Simulation summary

Calculations on AuBC$_{4}$N$_{4}$ [P$\bar{4}$3m] with ωB97X yield a calculated direct gap E$_{g}$,dir of 10.33 eV.
With HSE06, we obtain for spinel CdAl$_{2}$O$_{4}$ [Fd$\bar{3}$m] (sheared by +1.5% between the [110] and [001] axes) a calculated direct gap E$_{g}$,dir of 4.416 eV.